Calculated properties

According to ωB97M-V//r2SCAN+rVV10, the reaction C2H4(g) → C2H4* (addition to dangling bonds; one C atom bonds to each site) at the two atoms of one dimer (bare C and bare C) on otherwise H-terminated diamond(001)-(2×1) surface (1.01 nm² simulation cell) (remark: not checked against measurements) has an adsorption energy before reaction (negative if bound) of -0.25 eV and a reaction energy (from the separated reactants to the product) of -3.33 eV.